Computed values

formula, symmetry, method, volume [Å³ per atom]
Hf2CoPt3Si4, C222, PBEsol, 15.0